First-principles data

crystal; symmetry; system; functional; remark; electron affinity [eV]
orthorhombic TaLa2N3O; Immm; (100) surface, 9.9-Å-thick slab; DFT-r2SCAN; -; 1.90
monoclinic Zn2PbCs2S4; C2/m; (010) surface, 8.1-Å-thick slab; HSE03+SOC; -; 2.21
HCdOF; Pmn21; (010) surface, 11.0 Å film; r²SCAN+rVV10; -; 4.46
trigonal Sn2HfS6; P-31m; free-standing 2D crystal, 3 ML; rVV10; doubtful: the cells may differ in a second way, such as a distortion that only some of them made, so their differences needn't come from the stated change; 6.07
orthorhombic CdCu2SiS2Te2; Fmm2; (110) surface, 14.4-Å-thick slab; DFT-PBEsol; -; 4.26
monoclinic GaInYN3; P21; (001) surface, 10.6-Å-thick slab; HSEsol; -; 2.02
tetragonal Na5BrI4; I4/mmm; (001) surface, 15.8-Å-thick slab; DFT-HSE06; -; 1.94
orthorhombic NiNaO2; Pmmn; (010) surface, 6.8-Å-thick slab; r²SCAN+rVV10; -; 3.85
Rb2PBr5; I4mm; (100) surface, 19.3 Å film; DFT-HSE06; -; 3.16
orthorhombic LaSeCl; Pnma; (100) surface, 15.0-Å-thick slab; r²SCAN+SOC; -; 4.41
K2BaCd2Te4; C2/m; (010) surface, 9.2 Å film; GAM; -; 3.05
NaTaN2; I-42d; (110) surface, 15.0 Å film; DFT-PBEsol; -; 2.87
orthorhombic TlO4Cl; -; (010) surface, 8.6-Å-thick slab; r²SCAN+rVV10; -; 2.40
BaAg2SiSe2Te2; C2; (100) surface, 3.7 Å film; DFT-HSE06; -; 3.28
monoclinic ZnCu2SiSSe3; Cm; (010) surface, 3.8-Å-thick slab; r²SCAN+rVV10; -; 3.58
SiS2; -; point defect Ga_{Si} in a sheet, dopant: Ga, 6.25%; DFT-HSE06; doubtful: the run may have ended in a false, metastable or unconverged electronic or spin state; 6.79
monoclinic TiGeO4; C2/m; (110) surface, 7.0-Å-thick slab; DFT-HSE06; -; 4.14
K5AuP2; R-3m; (11-20) surface, 5.6 Å film; HISS+SOC; -; 1.41
tetragonal AgLuTe2; P-421m; (100) surface, 10.3-Å-thick slab; AM05; -; 4.47
tetragonal Zn2PAt; I-42d; (110) surface, 4.2-Å-thick slab; DFT-r2SCAN; -; 3.15
tetragonal TaNa2RbSe4; I-42m; (100) surface, 15.1-Å-thick slab; DFT-r2SCAN; -; 3.77
AuBiAs; P213; (001) surface, 6.6 Å film; DFT-PBEsol; -; 4.41
rutile MoO2; P42/mnm; (110) surface, 3.5-Å-thick slab; HISS; doubtful; 5.65
LaHI2; -; neutral point defect Vac_{La} in a sheet, 64-atom simulation cell; DFT-HSE06; -; 5.28
Cu2SnSSe2; Cmc21; (110) surface, 17.6 Å film; DFT-HSE06; -; 4.82
tetragonal ScSr2O3F; P4/nmm; (100) surface, 8.0-Å-thick slab; DFT-HSE06; -; 1.04
CsIO3; Pmn21; (110) surface, 15.0 Å film; DFT-HSE06; -; 1.86
monoclinic Cd3SSeTe; Cc; (010) surface, 3.8-Å-thick slab; DFT-PBEsol; -; 3.73
orthorhombic ZnGeO3; Pnma; (001) surface, 5.0-Å-thick slab; DFT-HSE06; -; 4.32
Ag2ZnIn2S5; Cm; (010) surface, 4.0 Å film; DFT-r2SCAN; -; 3.95
LiZnPO4; I-4; (100) surface, 9.5 Å film; vdW-DF3-opt1; -; 4.00
monoclinic Au3TlO6; C2/m; free-standing 2D crystal, 2 ML; r²SCAN+rVV10; -; 5.16